Simulation summary

rev-vdW-DF2 predicts that AbbA–CaaC–AccA–CaaC-stacked 4L GaSe (atomic planes listed from the bottom, A/B/C for anions and a/b/c for cations) (remark: not checked against measurements; sensitive to the choice of valence shells) has an interlayer binding energy Eb per interface of 15.53 meV/Å².
DFT-LDA predicts that an antiparallel heterobilayer of CdCl2 on HfSe2 undergoing interlayer sliding from AbC AcB to AbC BaC (registry given bottom first, anions in caps, strained to a shared lattice constant a) (remark: not checked against measurements; the LDA lacks long-range dispersion) has an interlayer adhesion energy in AbC AcB stacking of 8.89 meV/Å².